DFT results

crystal; space group; case; method; remark; result
the product complex of the gas-phase ligand exchange SiH2Br2 + AlH3 → SiH3Br + AlH2Br; -; singlet; ωB97X-D3(BJ); -; "Si–Br distance (bond broken in the reaction) 3.55 Å; MBO of the Si–Br bond that breaks in the reaction 0.05; Al–H distance (bond broken in the reaction) 3.31 Å; MBO of the Al–H bond that breaks in the reaction 0.00; r_Si–H (bond formed during the reaction) 1.47 Å; MBO of the Si–H bond that forms in the reaction 0.95"
tetragonal SrTiO3; I4/mcm; Cd on Ti's site, charge -1, spin 1/2, about C1 symmetry, nucleus: O with 1 Ti at 1.81 Å, 1 Cd at 2.14 Å and 4 Sr at 2.58 to 3.04 Å, 5.01 Å from the atom with the most spin; r2SCAN on HSE06 geometries; "this charge is never the stable one; some of the distortion may be the host's own; in a test radical the isotropic part was over 25% off the all-electron value"; "isotropic ¹⁷O HFCC -5.65 MHz; anisotropic ¹⁷O hyperfine coupling constant b (A∥ = a + 2b) -3.02 MHz"
amorphous TaC with one Ta atom replaced by K; -; mean over sites; RPBE on r2SCAN geometries; "not checked against measurements; a learned potential made the glass; only 1 site gave a value; sites were chosen for an easy hop of the host's atom"; ΔE‡ for the hop into a neighboring Ta vacancy 0.38 eV
oxygen interstitial near the heterointerface of an amorphous Al2O3 film on amorphous InGa3Zn2O8; -; 5.8 Å into the amorphous InGa3Zn2O8 from interface 1, bonded to 1 O at charge +2, bonded to 1 Ga + 2 In + 1 Zn at charge -2; r2SCAN; "one site in one model; shallow levels aren't counted; the defect moves or rebonds away from this site; its depth differs with its charge"; "equilibrium charge state for EF = E_VBM of a-InGa3Zn2O8 2 e; equilibrium charge state at EF = EC in a-InGa3Zn2O8 -2 e"
pre-reactive complex in the gas-phase reaction of Ti(CH3)Cl3 with CH3CH(CH3)OH forming Ti(CH3CH(CH3)O)(CH3)Cl2 and HCl; -; singlet; ωB97X-D3(BJ); -; "ΔS with respect to the free reactants at 298 K and 1 bar -168.5 J/(mol K); sum of Hirshfeld charges on the atoms of the first reactant -0.24 e"
α-cristobalite SiO2(101) slab with 4.9 single Si–OH groups per square nanometer of surface; -; reaction O-H* + B(NMe2)3 → O-B(NMe2)2* + HNMe2 (first ligand exchange), 1.63 nm² cell; transition-state theory on HSE06-D3(BJ)//r2SCAN+rVV10 with a ωB97M-V cluster correction; "r2SCAN+rVV10 missed its lab check on barriers; a lower path may exist"; "log10 k for the surface reaction of the adsorbed reactant (k in s⁻¹, 100 °C) 4.7; log10 k for the surface reaction of the adsorbed reactant (k in s⁻¹, 200 °C) 6.3; log10 k for the surface reaction of the adsorbed reactant (k in s⁻¹, 300 °C) 7.3; log10 k for the surface reaction of the adsorbed reactant (k in s⁻¹, 400 °C) 8.1"
O vacancy with 2 added H atoms near the amorphous HfO2/amorphous Al2O3 interface; -; 0.1 Å into the amorphous Al2O3 from interface 1; HSE06; "one site in one model; the defect moves or rebonds away from this site; a lower structure may be missing; the passivant doesn't stay bonded at the defect; its depth differs with its charge; not checked against measurements"; energy of reaction for passivation, atoms referenced to H2 molecules, Fermi energy at midgap of a-HfO2 (negative = exothermic) 0.16 eV
hydroxylated wurtzite ZnO(0001) (5.6 bridging OH/nm²); -; "surface O atom (bonded to H and Zn, and to Si of the adsorbate; donating an H bond to O; 0.6 Å above the adsorbate-free surface's top heavy atom) beside intact adsorbed Si2H6, coverage 0.92 per nm²"; r2SCAN ΔSCF on r2SCAN+rVV10 geometries; "its lab check passed, but had no case like this; the slab has an unscreened polarization field; at best metastable, as a reacted form is lower; a bond of the surface opens"; final-state component of the O 1s CLS (referenced to the substrate line) 0.92 eV
ordinary bond between two Ge atoms near the GeO2/Ge(001) boundary in model 2; -; 0.0 Å into the Ge from interface 1, at a site bonded to 3 Ge + 1 O; HSE06; one site in one model; "M_tot (spin) for charge state 0 0.00 μB; shortest distance across the site, Ge-Ge (charge state 0) 2.54 Å"
amorphous gallium zinc oxide with an atomic Ga:Zn ratio of 5:1; -; "O atom (bonded to 2 Ga; to 2 Ga and 1 Zn without the defect; 3.59 Å from the defect) at an O vacancy (charge 0; the missing O was bonded to 2 Ga and 1 Zn; nearest metals Ga at 1.4 Å, Ga at 1.6 Å, Zn at 2.3 Å, Ga at 2.8 Å and Ga at 3.2 Å)"; HSE06 on r2SCAN geometries; "such values missed their lab check; a learned potential made the glass"; ¹⁷O C_Q -4.86 MHz
hydroxylated monoclinic ZrO2 (-111) facet with 4.5 μ-OH groups per nm²; -; "Cl atom (bonded to Zr of the surface; accepting 2 H bonds from O) of reacted SOCl2 (split into OS (on O and Zr), HCl (with H from the slab, on Zr) and Cl (on Zr)), coverage 0.75 per nm²"; PBEsol ΔSCF on r2SCAN+rVV10 geometries; "not checked against measurements; other products may be lower"; Cl 2p3/2 core-electron binding energy shift (ΔCEBE) relative to Cl bound to S in an isolated SOCl2 molecule -4.14 eV
splitting of chemisorbed Al(CH2CHCH2)I into adsorbed Al(CH2CHCH2) and an iodine adatom on Al-terminated NiAl(100); -; -; rev-vdW-DF2; this method puts whole depositions too far uphill; ΔE of reaction with adsorbates at infinite separation -0.32 eV
5-atom Ti cluster on the bare (001) surface of tetragonal, β-Mo2N-type W2N; -; lowest form found, unreacted with the surface; PBEsol; "the same calculation in r2SCAN+rVV10 missed its lab check; the intact adatom is only metastable; a larger cell may hold a lower, longer shape; rests on an intact structure that is metastable against reacting with the surface; the surface is metastable, as it has a lower form"; "Eb = [n E_adatom/slab − E_cluster/slab − (n − 1) E_slab]/n 0.48 eV; detachment energy of one atom to an isolated adatom 0.38 eV"
non-crystalline In–Ga–Zn oxide with [In]:[Ga]:[Zn] = 1:3:6; -; "O atom (bonded to 1 Ga and 2 Zn; 3.28 Å from the defect) at interstitial H (charge -1; as H on metal; nearest metals Zn at 1.7 Å, Ga at 1.9 Å, Zn at 2.1 Å, Ga at 2.4 Å and Zn at 2.9 Å)"; LAK on r2SCAN geometries; "such values missed their lab check; a learned potential made the glass; usually not the lowest form at this charge"; ¹⁷O C_Q 3.66 MHz
InGaZnO4 in the R3m structure with 11.1% Ta occupancy of the Ga positions (dopant density 1.4×10²¹ cm⁻³); -; crystal with Ga and Zn in separate layers, periodic array of neutral dopants, at the undoped r2SCAN lattice, site symmetry m, no spin-orbit coupling; HSE06 on r2SCAN geometries; "not checked against measurements; another form is close in energy, and other methods may prefer it"; "mean E − E_VBM of the Ta d level in the CB 5.57 eV; lower edge of the resonant Ta d level in the CB with respect to the VBM 5.25 eV; top of the Ta-derived d level resonant in the conduction band, referenced to Ev 5.97 eV; occupancy of the Ta d level in the conduction band 0.0 %; Ta-projected weight of the Ta d resonance in the conduction band 60 %"
decomposition of surface-bound Al(CH2CHCH2)(CH3) to surface-bound Al(CH2CHCH2) and CH3 on aluminum-terminated Ni2Al3(10-11); -; -; harmonic transition-state theory on r2SCAN+rVV10//rev-vdW-DF2; "the same calculation in rev-vdW-DF2 missed its lab check on barriers; the barrier may be too low, as DFT didn't follow the whole path"; "log10(k1/s⁻¹), forward step, T = 200 °C 3.2; log10(k1/s⁻¹), forward step, T = 300 °C 4.8; log10(k1/s⁻¹), forward step, T = 400 °C 5.8; 300 °C reverse rate constant per site at unit coverages, log10(k/s⁻¹) 3.5"
slab model of the monoclinic Hf0.5Zr0.5O2 (111) surface (P21/c, free-standing, 6 cation layers); -; Hf and Zr in alternate planes, bare, doped with 2 N for O and 1 O vacancy per 49 Å² cell, dopants in the outermost cation layer; r2SCAN+rVV10; not checked against measurements; "mean count of cations coordinating N 4; average N bond length 2.135 Å; average Bader effective charge of N -1.69 e; N–N NN distance 3.71 Å; separation of the closest N–V_O pair 2.29 Å; mean bond-vector change far from the dopant atoms 0.01 Å"
W(110), with half a layer of O in threefold hollows (2×1); -; "band of the rock of CH3 bonded to N (mixed with the antisymmetric N-C stretch of CH3 bonded to N; the 3rd highest in wavenumber of 3 such; 2 modes per cell) at the reacting site after the step SiMe3(NMe2) → SiMe3* + NMe2*, 1.1 nm² cell"; r2SCAN+rVV10; "such values missed their lab check in r2SCAN+rVV10; the product may have lower forms"; "minimum harmonic wavenumber among the band's modes 1081 cm⁻¹; position of the band's highest-lying mode in the harmonic approximation 1102 cm⁻¹"
oxygen vacancy in amorphous Sn–Zn–O (Sn:Zn = 1:2); -; Fermi level at the conduction band minimum, against ½O2; DD-PBE0; "a learned potential made the glass; not checked against measurements; some of its traps are shallow in r2SCAN, and may ionise in a larger cell"; site-to-site standard deviation of the formation energy in charge state 0 0.35 eV
ZrSSe/ZrSe2 heterobilayer (ZrSSe on top, ordered Se-Zr-S from the bottom) under interlayer sliding from AbC AcB to AbC BaC stacking; -; sites lettered from the bottom, anions in capitals, strained to a common lattice; r2SCAN+rVV10; not checked against measurements; "interlayer binding energy in AbC AcB stacking 16.63 meV Å⁻²; sliding barrier out of AbC AcB stacking 13.93 meV per unit cell; areal energy barrier to sliding, leaving the AbC AcB stacking configuration 1.137 meV Å⁻²; sliding barrier out of AbC BaC stacking 12.32 meV per unit cell; ideal interlayer shear strength for sliding from AbC AcB stacking 258 MPa"
non-crystalline In–Ga–Zn oxide with [In]:[Ga]:[Zn] = 3:1:1; -; "metal with a share of the trapped electrons at an O vacancy holding one H (charge -1; with two electrons trapped on metals)"; HSE06 on r2SCAN geometries; "such values missed their lab check; a learned potential made the glass; most sites may ionize in a larger cell; some sites include a lasting rearrangement of the glass; most sites are probably less stable than at charge +1"; "average magnitude of C_Q(⁶⁷Zn) over 5 such Zn sites 24.4 MHz; unsigned ⁶⁷Zn QCC (C_Q), min. over 5 Zn sites 12.5 MHz; largest absolute ⁶⁷Zn quadrupole coupling constant C_Q among 5 sites occupied by Zn 37.9 MHz; ⁶⁷Zn C_Q magnitude std. dev. (1σ, 5 Zn sites) 12.1 MHz"
amorphous SiO2 with one added Ta atom; -; mean over cells' lowest sites; PBEsol on r2SCAN geometries; "not checked against measurements; a learned potential made the glass"; "trap level Et − Ev (2+/3+) 1.13 eV; trap level Et − Ev (+/2+) 1.74 eV; trap level Et − Ev (0/+) 3.01 eV"
pristine (110) surface of rutile GeO2; -; ordered monolayer of the sulfonic acid C10H5F17O3S (R-SO3H → RSO3* + H*, R = 1H,1H,2H,2H-perfluorodecyl, H* on a surface anion); r2SCAN+rVV10 on rev-vdW-DF2 geometries; "this kind of calculation missed its lab check; sensitive to the slab's thickness"; molecular areal density of lowest energy per molecule (candidates 2.24, 2.8 and 3.74) 2.24 molecules/nm²
Sn_3 supported on non-terminated Si(100) with a p(2×2) buckled-dimer structure; -; lowest form found, unreacted with the surface; rev-vdW-DF2; "the same calculation in r2SCAN+rVV10 missed its lab check; may include a change of the surface itself"; "Eb = [n E_adatom/slab − E_cluster/slab − (n − 1) E_slab]/n 0.32 eV; detachment energy of one atom to an isolated adatom 0.52 eV"